Calculated properties

At the HSE level, the Al_Zr-H_i associate in m-zirconium dioxide (charge -1, spin 1/2, about C1 symmetry, nucleus: Zr with 7 O at 2.07 to 2.32 Å, 3.32 Å from the atom with the most spin) (remark: hardly checked against measurements for such a metal; this charge is never the stable one; much of the isotropic part may be the PAW potential's error; the isotropic part is numerically unsure by about 3 MHz; the orbital term is left out, and may be large; the isotropic part lacks core polarization) shows a ⁹¹Zr Fermi contact term A_iso of 13.6 MHz.